Calculated properties

P_Al substitutional defect at the coincidence-site interface of RuAl(110) and TiN(111) with Ti termination of TiN, Γ = 1/1.64 atoms/nm², 13:21 interface supercell, twisted by 11.3°, TiN lattice strained 1.7% and -1.2% | r2SCAN (remark: not checked against measurements; an idealized interface, with no sites tried inside the TiN; the conductor would break within itself first) | solute energy on the TiN fracture surface minus that on a substitutional site in bulk RuAl 1.08 eV
Si substituting for Al at the coincidence interface of RuAl(110) with Si-terminated 3C-SiC(111), Γ = 1/1.64 atoms/nm², 13:20 interface supercell, twisted by 16.1°, SiC lattice strained 0.8% and -1.3% | r2SCAN (remark: not checked against measurements; an idealized interface, with no sites tried inside the SiC; the host has moments that may be an artifact; includes a transfer of charge that parted faces wouldn't have) | solute energy on the SiC fracture surface minus that on a substitutional site in bulk RuAl 2.34 eV
Ru substituting for Al at the coincidence interface of RuAl(110) with Ta-terminated WC-type TaN(0001), one antisite atom per 1.51 nm², matched at 6:10 surface cells, rotated by 24.7°, TaN strained by 1.6% and -0.5% | r2SCAN (remark: not checked against measurements; an idealized interface, with no sites tried inside the TaN; the host has moments that may be an artifact; may not be fully relaxed; the conductor would break within itself first) | free-surface segregation energy from a substitutional site in bulk RuAl (negative if bound) (antisite atom on the TaN fracture surface) 0.80 eV
Cl substituting for Al at the metastable form of the coincidence interface of RuAl(110) with O-terminated α-quartz SiO2(0001), Γ = 1/1.26 atoms/nm², 10:6 interface supercell, twisted by 0°, SiO$_{2}$ lattice strained 1.1% and -1% | r2SCAN (remark: not checked against measurements; an idealized interface, with no sites tried inside the SiO2; the partner has distorted; the clean interface may be only metastable; may not be fully relaxed; the host has moments that may be an artifact; the interface was relaxed in a higher electronic state; the conductor would break within itself first; the fracture surfaces are metastable; the bare oxygen-rich face may have a lower form) | free-surface segregation energy from a substitutional site in bulk RuAl (negative if bound), solute on the RuAl fracture surface -5.85 eV